Computed values

crystal & space group & case & functional & result \\
\hline
SnCdSeS & R3m & superlattice with a 1 + 1 repeat & DFT (PBEsol) & density 6.153 g/cm^3; ⟨d$_{NN}$⟩ 2.797 angstrom; a 4.051 angstrom; unit-cell parameter c 19.49 angstrom; average nearest-neighbor distance around S (CN = 6) 2.808 angstrom; average nearest-neighbor distance around Se (CN = 6) 2.891 angstrom \\
ordered Ta$_{0.5}$Nb$_{0.5}$N & Imm2 & superlattice with a 3 + 3 repeat & DFT-LDA & orientationally averaged effective hole mass (harmonic average) 0.186 m0 \\